DFT results

| Formula | Symmetry | System | Functional | Remark | Result |
|---|---|---|---|---|---|
| tetragonal ZnLaRu$_2$Ge$_2$ | P4mm, #99 | - | PBEsol | - | average volume per atom 18.8 Å3/atom |
| cubic Cu$_3$In | Pm-3m, #221 | - | r2SCAN | - | average volume per atom 13.9 Å3/atom |
| trigonal CaCoPtO$_6$ | P312, #149 | fixed CaIrPtO$_6$ cell | r2SCAN | without LO-TO splitting | highest phonon wavenumber at q = 0 (without LO–TO splitting) 636 cm^-1 |
| monoclinic ordered Hf$_{0.5}$Zr$_{0.5}$O$_2$ | Pc, #7 | +0.5% biaxial strain parallel to (001) | DSH+SOC | - | calculated minimum direct band gap 6.871 eV |
| orthorhombic MgScAlO$_4$ | Imma, #74 | - | OFR2 | - | average volume per atom 10.7 Å3/atom |
| monoclinic Na$_2$HgSiS$_3$Se | Cm, #8 | - | HSE06 | - | E$_{form}$ -0.84 eV/atom |
| trigonal Ru$_3$CuAl$_2$ | P3m1, #156 | - | LDA (VWN) | - | N(E) within ~0.2 eV of E$_F$ 0.903 states/eV per atom |
| Tl2HgSiSe4 | I-42m | at 1 GPa | r2SCAN | - | average volume per atom 26.8 Å3/atom |